Calculated properties

| compound | symmetry | theory | spontaneous magnetization [T] | P(E_F) [%] |
|---|---|---|---|---|
| VFe2Ni5 | Fmm2 | r²SCAN | 0.88 | -63 |
| VU2Se6 | C2/m, No. 12 | r2SCAN+rVV10 | 0.23 | 100 |